crystal, space group, functional, states at Fermi level [per eV per atom]
MgZn2-type CeOs2, -, r2SCAN meta-GGA, 1.04
HfNbNi2, Pm, r2SCAN meta-GGA, 0.79
Ta2Mn3Fe, #194, r2SCAN meta-GGA, 0.72
Co4Sn5, #12, r2SCAN meta-GGA, 0.49